With r²SCAN, we obtain for HgCsBr3 (Pm-3m) (-3% strain along the [111] axis, no transverse cell relaxation) an average nearest-neighbor distance of 2.999 angstrom, a shortest bond length from Hg to its first coordination sphere of 2.777 angstrom and a longest Hg–neighbour distance in the first coordination sphere of 2.777 angstrom.
Calculations on Se (elemental selenium) (Pmma) (+3% (001) biaxial strain, out-of-plane dimension fixed) with PBE+D3(BJ) yield an average DOS within approximately ±0.2 eV of the Fermi level of 0.527 states/eV per atom, an avg. Fermi velocity vF of 10.30 10⁵ m/s and a mean in-plane normal stress in the tension-positive convention of 4.357 GPa.